How well do first-principles methods describe OsPS (P21/c)?

Density. Calculations give 9.29 g/cm³ with r²SCAN+rVV10, 9.23 g/cm³ with DFT-r2SCAN and 9.01 g/cm³ with DFT-PBE. In the lab it is 9.24 g/cm³ (arsenopyrite type, 298 K, X-ray density).